{"compound": "wurtzite AlN with 4.17% Ga and 4.17% Gd on the cation sublattice", "system": "stress-free, one quasi-random Al44Ga2Gd2N48 cell, uniform polarization reversal through the layered hexagonal structure", "method": "DFT-r2SCAN", "remark": "not checked against measurements", "ferroelectric switching energy barrier [meV per formula unit]": 256.2, "ΔE between final and initial polarization states, E_final − E_initial, with dopants kept on their original sites [meV per formula unit]": 0.9}
{"compound": "o-ZrO2 (Pca2_1) anion-doped with S on 3.12% of the anion sublattice", "system": "stress-free, Zr32O62S2 cell, uniform polarization reversal through the tetragonal structure", "method": "DFT (LDA)", "remark": "not checked against measurements; the tetragonal structure is distorted", "ferroelectric switching energy barrier [meV per formula unit]": 84.7, "ΔE between final and initial polarization states, E_final − E_initial, with dopants kept on their original sites [meV per formula unit]": 0.0, "half the switched polarization along c [μC/cm2]": 62.7}
{"compound": "wurtzite ZnO with 8.33% Na and 8.33% Ga on the cation sublattice", "system": "stress-free, one quasi-random Zn40Na4Ga4O48 cell, lowest unconstrained path found for polarization reversal in 48 formula units", "method": "HSE06 on r2SCAN+rVV10 geometries", "remark": "not checked against measurements", "ferroelectric switching energy barrier [meV per formula unit]": 44.9}
{"compound": "polar Pca2₁ phase of ZrO2 with 6.25 cat.% Mg and compensating vacancies on 3.12% of O sites", "system": "(001) film at +2% biaxial strain, one quasi-random Zr30Mg2O62 cell, uniform polarization reversal through the tetragonal structure", "method": "DFT-PBEsol", "remark": "not checked against measurements; the tetragonal structure is distorted", "ferroelectric switching energy barrier [meV per formula unit]": 16.1, "ΔE between final and initial polarization states, E_final − E_initial, with dopants kept on their original sites [meV per formula unit]": 1.9, "half the switched polarization along c [μC/cm2]": 39.1}
{"compound": "wurtzite GaN with 16.7% Zn and 16.7% Ti on the cation sublattice", "system": "(0001) film at -2% biaxial strain, one quasi-random Ga32Zn8Ti8N48 cell, lowest unconstrained path found for polarization reversal in 48 formula units", "method": "DFT-PBEsol", "remark": "not checked against measurements", "ferroelectric switching energy barrier [meV per formula unit]": 101.1}
{"compound": "wurtzite AlN with 25% Sr and 25% Sn on the cation sublattice", "system": "stress-free, one quasi-random Al24Sr12Sn12N48 cell, lowest unconstrained path found for polarization reversal in 48 formula units", "method": "HSE06 on r2SCAN+rVV10 geometries", "remark": "not checked against measurements", "ferroelectric switching energy barrier [meV per formula unit]": 38.7}
{"compound": "polar Pca2₁ phase of HfO2 with 6.25 cat.% Gd and compensating vacancies on 1.56% of O sites", "system": "(111) film at -3% biaxial strain, one quasi-random Hf30Gd2O63 cell, uniform polarization reversal through the tetragonal structure", "method": "DFT (LDA)", "remark": "not checked against measurements", "ferroelectric switching energy barrier [meV per formula unit]": 42.3, "ΔE between final and initial polarization states, E_final − E_initial, with dopants kept on their original sites [meV per formula unit]": 25.9, "half the switched polarization along c [μC/cm2]": 54.4}
{"compound": "polar orthorhombic (Pca21) Hf0.5Zr0.5O2 with Y on 12.5% of the cation sites and compensating vacancies on 3.12% of the O sites", "system": "(001) film at 0% biaxial strain, one quasi-random Hf14Zr14Y4O62 cell, uniform polarization reversal with oxygen crossing the cation planes, through Pbcm", "method": "DFT-PBEsol", "remark": "not checked against measurements", "ferroelectric switching energy barrier [meV per formula unit]": 166.1, "ΔE between final and initial polarization states, E_final − E_initial, with dopants kept on their original sites [meV per formula unit]": 20.6, "half the switched polarization along c [μC/cm2]": 70.4}
{"compound": "Hf-substituted wurtzite Al0.75Sc0.25N (cation-site fraction 6.25%) with compensating cation vacancies (cation-site fraction 2.08%)", "system": "(0001) film at -2% biaxial strain, one quasi-random Al32Sc12Hf3N48 cell, lowest unconstrained path found for polarization reversal in 48 formula units", "method": "DFT-r2SCAN", "remark": "not checked against measurements", "ferroelectric switching energy barrier [meV per formula unit]": 68.3}
{"compound": "polar orthorhombic Hf0.5Zr0.5O2 (space group Pca2₁)", "system": "(011) film at -2% biaxial strain, one quasi-random Hf16Zr16O64 cell, uniform polarization reversal through the tetragonal structure", "method": "DFT-PBEsol", "remark": "not checked against measurements", "ferroelectric switching energy barrier [meV per formula unit]": 53.2, "half the switched polarization along c [μC/cm2]": 58.4}
{"compound": "wurtzite AlN with Ca on 8.33% of the cation sites and Ti on 8.33% of the cation sites", "system": "(0001) film at 0% biaxial strain, one quasi-random Al40Ca4Ti4N48 cell, lowest unconstrained path found for polarization reversal in 48 formula units", "method": "r2SCAN+rVV10", "remark": "not checked against measurements", "ferroelectric switching energy barrier [meV per formula unit]": 82.1}
{"compound": "wurtzite ZnO with Zr on 4.17% of the cation sites and compensating vacancies on 4.17% of the cation sites", "system": "stress-free, one quasi-random Zn44Zr2O48 cell, lowest unconstrained path found for polarization reversal in 48 formula units", "method": "DFT-PBEsol", "remark": "not checked against measurements", "ferroelectric switching energy barrier [meV per formula unit]": 58.4}
{"compound": "polar o-ZrO2 with 12.5% of the cations replaced by Ce", "system": "(111) film at 0% biaxial strain, one quasi-random Zr28Ce4O64 cell, uniform polarization reversal with the polar and spacer layers swapping roles", "method": "DFT-PBEsol", "remark": "not checked against measurements", "ferroelectric switching energy barrier [meV per formula unit]": 22.2, "ΔE between final and initial polarization states, E_final − E_initial, with dopants kept on their original sites [meV per formula unit]": 4.7, "half the switched polarization along c [μC/cm2]": 47.5}
{"compound": "polar o-HfO2 with 12.5% of the cations replaced by Ti", "system": "(111) film at 0% biaxial strain, one quasi-random Hf28Ti4O64 cell, uniform polarization reversal with the polar and spacer layers swapping roles", "method": "DFT-r2SCAN", "remark": "not checked against measurements", "ferroelectric switching energy barrier [meV per formula unit]": 34.0, "ΔE between final and initial polarization states, E_final − E_initial, with dopants kept on their original sites [meV per formula unit]": -0.9, "half the switched polarization along c [μC/cm2]": 49.8}
{"compound": "polar Pca2₁ phase of Hf0.5Zr0.5O2 with 6.25 cat.% Lu and compensating vacancies on 1.56% of O sites", "system": "(001) film at 0% biaxial strain, one quasi-random Hf15Zr15Lu2O63 cell, uniform polarization reversal with oxygen crossing the cation planes, through Pbcm", "method": "DFT (LDA)", "remark": "not checked against measurements", "ferroelectric switching energy barrier [meV per formula unit]": 154.0, "ΔE between final and initial polarization states, E_final − E_initial, with dopants kept on their original sites [meV per formula unit]": 2.6, "half the switched polarization along c [μC/cm2]": 66.4}
{"compound": "Y-substituted wurtzite Al0.67Sc0.33N (16.7% cation-site substitution)", "system": "(0001) film at 0% biaxial strain, one quasi-random Al24Sc16Y8N48 cell, uniform polarization reversal through the layered hexagonal structure", "method": "HSE06 on r2SCAN+rVV10 geometries", "remark": "not checked against measurements", "ferroelectric switching energy barrier [meV per formula unit]": 172.0}
{"compound": "polar orthorhombic (Pca21) HfO2 with Si on 6.25% of the cation sites and Sn on 6.25% of the cation sites", "system": "stress-free, one quasi-random Hf28Si2Sn2O64 cell, uniform polarization reversal with the polar and spacer layers swapping roles", "method": "DFT-r2SCAN", "remark": "not checked against measurements; the polar phase is strongly distorted", "ferroelectric switching energy barrier [meV per formula unit]": 6.6, "ΔE between final and initial polarization states, E_final − E_initial, with dopants kept on their original sites [meV per formula unit]": -1.4, "half the switched polarization along c [μC/cm2]": 28.2}
{"compound": "polar Pca2₁ phase of ZrO2 with 6.25 cat.% La and compensating vacancies on 1.56% of O sites", "system": "(111) film at -1% biaxial strain, one quasi-random Zr30La2O63 cell, uniform polarization reversal with oxygen crossing the cation planes, through Pbcm", "method": "DFT-r2SCAN", "remark": "not checked against measurements", "ferroelectric switching energy barrier [meV per formula unit]": 130.0, "ΔE between final and initial polarization states, E_final − E_initial, with dopants kept on their original sites [meV per formula unit]": 8.4, "half the switched polarization along c [μC/cm2]": 65.6}
{"compound": "wurtzite AlN:Mg,Hf (12.5 cation% Mg, 12.5 cation% Hf, dopants filling adjacent basal cation planes sequentially)", "system": "stress-free, Al36Mg6Hf6N48 cell, lowest unconstrained path found for polarization reversal in 48 formula units", "method": "HSE06 on r2SCAN+rVV10 geometries", "remark": "not checked against measurements", "ferroelectric switching energy barrier [meV per formula unit]": 76.1}
{"compound": "Pca2₁ ZrO2 with Zn on 3.12% and Mo on 3.12% of the cation sites", "system": "stress-free, one quasi-random Zr30ZnMoO64 cell, uniform polarization reversal with the polar and spacer layers swapping roles", "method": "DFT-r2SCAN", "remark": "not checked against measurements; another path to the same state is lower", "ferroelectric switching energy barrier [meV per formula unit]": 57.1}
{"compound": "wurtzite AlN with 8.33% Mg and 8.33% Hf on the cation sublattice", "system": "(0001) film at +3% biaxial strain, one quasi-random Al40Mg4Hf4N48 cell, uniform polarization reversal through the layered hexagonal structure", "method": "DFT-r2SCAN", "remark": "not checked against measurements", "ferroelectric switching energy barrier [meV per formula unit]": 141.6, "ΔE between final and initial polarization states, E_final − E_initial, with dopants kept on their original sites [meV per formula unit]": 0.5, "half the switched polarization along c [μC/cm2]": 107.7}
{"compound": "polar Pca2₁ phase of Hf0.5Zr0.5O2 with 3.12 cat.% Ba and compensating vacancies on 1.56% of O sites", "system": "(001) film at -3% biaxial strain, one quasi-random Zr16Hf15BaO63 cell, uniform polarization reversal with the polar and spacer layers swapping roles", "method": "r2SCAN+rVV10", "remark": "not checked against measurements", "ferroelectric switching energy barrier [meV per formula unit]": 86.8, "ΔE between final and initial polarization states, E_final − E_initial, with dopants kept on their original sites [meV per formula unit]": 43.8, "half the switched polarization along c [μC/cm2]": 58.6}
{"compound": "wz-AlN with Y on 8.33% of all cation sites, added plane by plane to adjacent (0001) layers", "system": "stress-free, Al44Y4N48 cell, lowest unconstrained path found for polarization reversal in 48 formula units", "method": "DFT-PBEsol", "remark": "not checked against measurements", "ferroelectric switching energy barrier [meV per formula unit]": 80.0}
{"compound": "polar orthorhombic (Pca21) Hf0.5Zr0.5O2 with Ta on 12.5% of the cation sites and N on 6.25% of the anion sites", "system": "stress-free, one quasi-random Hf14Zr14Ta4O60N4 cell, uniform polarization reversal with the polar and spacer layers swapping roles", "method": "DFT-PBEsol", "remark": "not checked against measurements; another path to the same state is lower", "ferroelectric switching energy barrier [meV per formula unit]": 102.5}